DFT results

r2SCAN+rVV10 gives BaLa3Sb3 (R3c) (remark: the magnetic order is undecided) a maximum local magnetic moment of 0.08 μ_B, a saturation magnetic polarisation Js of 0.03 T, a spin polarization ratio at the Fermi energy (absolute value) of 1 % and an energy of the lowest non-ferromagnetic order relative to the ferromagnetic state of 0.0 meV per magnetic atom.
B3LYP gives TlNi15AlSi7O32 (Cm) (remark: the magnetic order is undecided) a maximum local magnetic moment of 1.69 μ_B, a saturation magnetic polarisation Js of 0.04 T and an energy of the lowest non-ferromagnetic order relative to the ferromagnetic state of -2 meV per magnetic atom.